Simulation summary

Calculations on NiO$_{12}$Ra$_4$Re$_2$ in R-3m with r²SCAN+U yield a m* of holes parallel to the (001) plane of 2.5 mₑ and a m$_h$* (∥ c) of 9.3 mₑ.
With DFT (r2SCAN), we obtain for CoCrFe$_{14}$ in Cmmm a partial DOS of Cr 3d states at E$_F$ per eV and Cr atom of 0.48, a partial DOS of Fe 3d states at E$_F$ per eV and Fe atom of 0.43 and a partial DOS of Co 3d states at E$_F$ per eV and Co atom of 0.16.
With DFT (r2SCAN), we obtain for N$_8$Na$_4$NiU$_3$ in C2/m an energy separation ΔE to the next valence band of 0.15 eV.
With r²SCAN+U, we obtain for LaMnO$_6$RuSr in Pc an n-type DOS effective mass of 1.6 mₑ, a CB effective density of states at 300 K of 5.2e+19 cm⁻³, a separation between the lowest conduction band and the next one of the same spin of 0.00 eV, an energy distance to the bottom of the conduction band of opposite spin of 1.99 eV, a hole effective mass m$_h$* of 0.90 mₑ and a valence-band density-of-states effective mass of 1.5 mₑ.
With r²SCAN+rVV10, we obtain for BaSe3 in P-421m a per-atom electron population of the occupied Ba(5p) states of 6.0, a DOS-weighted average of E − E$_{VBM}$ over occupied Ba 5p states of -12.55 eV, a per-atom electron population of the occupied Se(4p) states of 4.5 and a DOS-weighted average of E − E$_{VBM}$ over occupied Se 4p states of -2.49 eV.
With DFT (r2SCAN), we obtain for scandium metaphosphate (ScP$_3$O$_9$) in Cc a formation enthalpy of -2.68 eV per atom.
Calculations on BaH$_2$Ni$_3$O$_{10}$V$_2$ in R-3m with r²SCAN+U yield a spacing between the uppermost valence band and the next one of like spin of 0.14 eV.
With DFT (r2SCAN), we obtain for HfMnCo2 in Fm-3m an ε″ (interband, 0.5 eV) of 29, an ε″ (interband, 0.75 eV) of 13, an ε″ (interband, 1 eV) of 7.3, an ε″ (interband, 1.25 eV) of 8.3, an ε″ (interband, 1.5 eV) of 13 and an ε″ (interband, 2 eV) of 21.
With DFT (r2SCAN), we obtain for Y2ScCSb in P4/mmm a nearest-neighbour Sc–C distance of 2.27 angstrom, a nearest-neighbour Y–C distance of 2.44 angstrom and a nearest-neighbour Y–Sb distance of 3.33 angstrom.
Calculations on CsRbSe$_3$ in Cmc2$_1$ with r²SCAN+rVV10 yield a NN Se–Se separation of 2.38 angstrom, a nearest-neighbour Rb–Se distance of 3.42 angstrom and a nearest-neighbour Cs–Se distance of 3.58 angstrom.
Calculations on Mn$_2$PdTe$_6$ in P-31m with r²SCAN+rVV10 yield an ω$_p$ of 3.71 eV, an rms electron group velocity at E$_F$ of 5.77 ×10⁵ m/s, a product of electrical resistivity ρ and carrier mean free path λ of 22.1 ×10⁻¹⁶ Ω m², a minimum plasma frequency of 3.63 eV, a largest principal plasma frequency of 3.85 eV and a ρ × λ (best axis) of 20.9 ×10⁻¹⁶ Ω m².
Calculations on YNi2B2 in C2/c with DFT (r2SCAN) yield an yttrium electric field gradient (V$_{zz}$) of 6.45 ×10²¹ V/m², an EFG asymmetry (Y) of 0.00, a nickel electric field gradient (V$_{zz}$) of -2.42 ×10²¹ V/m², an EFG asymmetry (Ni) of 0.94, an abs(C$_Q$) for Ni of 9.47 MHz and a highest Ni NQR frequency of 5.38 MHz.
Calculations on LaCuOTe in P4/nmm with r²SCAN+SOC yield a valence-band spin-splitting energy of 0.00 meV, a valence-band linear Rashba/Dresselhaus spin-splitting coefficient of 0.00 eV Å, a spin-orbit-induced spin splitting in the conduction band of 0.00 meV and a conduction-band spin-splitting coefficient α of 0.00 eV Å.
With DFT (r2SCAN), we obtain for sarabauite (CaO$_{10}$S$_6$Sb$_{10}$) a conduction-band effective mass of 2.10 mₑ.
Calculations on AlB$_4$Hf$_3$ in Pmmm with DFT (r2SCAN) yield a partial DOS of Hf 5d states at E$_F$ per eV and Hf atom of 0.45, a partial DOS of Al 3p states at E$_F$ per eV and Al atom of 0.17 and a partial DOS of B 2p states at E$_F$ per eV and B atom of 0.092.
With r²SCAN+U+rVV10 shifted to the HSE06 gap, we obtain for Br$_6$CdMnTl$_2$ in R-3 a n$_{⊥c}$ (λ = 589 nm) of 2.20 and a n (E ∥ c, λ = 589 nm) of 2.15.